Computed values

elementary step CH3CHC* + * → CH2CHC* + H* on Ru(10-11) / rev-vdW-DF2 / C-H distance in the transition state (breaking bond) 1.48 Å / magnitude of the transition state's imaginary frequency (rigid slab) 847 cm-1 / net Bader charge on the adsorbate in the transition state -0.58 e / zero-point correction to the forward barrier -0.12 eV